First-principles data

Calculations on a (100)-oriented monoclinic Cd3Zn3S4Se2 surface (C2) (12.1 Å film) with DFT (PBEsol) yield a calculated electronic band gap of 1.69 eV. Calculations on a (11-20)-oriented surface of hexagonal hafnium gold zinc nitride (Hf4AuZnN2) (P-6m2) (8.0 Å film) with DFT (PBEsol) yield a calculated electronic band gap of 0.00 eV. Calculations on a 2D sheet of monoclinic HfSSe (C2/c) (2 layers) with HSE12s yield a calculated electronic band gap of 1.56 eV. With DFT (PBEsol), we obtain for a (100)-oriented monoclinic Pt-Cu compound Pt3Cu4 surface (C2/m) (10.4 Å film) a calculated electronic band gap of 0.00 eV. Calculations on a (11-20)-oriented slab of lanthanum gold arsenide (LaAuAs) (about 9 Å thick (on the ordered crystal's own axes)) with HSE06 hybrid DFT yield a calculated electronic band gap of 0.00 eV. With HSEsol, we obtain for a (001)-oriented slab of sodium phosphide (NaP) (about 10 Å thick, with Cs for the outermost Na) a calculated electronic band gap of 0.78 eV. With r2SCAN meta-GGA, we obtain for the (0001) surface of TaSn2 (P6222) (4.9 Å film) a calculated electronic band gap of 0.00 eV. Calculations on a (110)-oriented tetragonal Ru-Co-Cu-Al compound Ru2CoCuAl2 surface (P4/mmm) (8.2 Å film) with r2SCAN+rVV10 yield a calculated electronic band gap of 0.00 eV.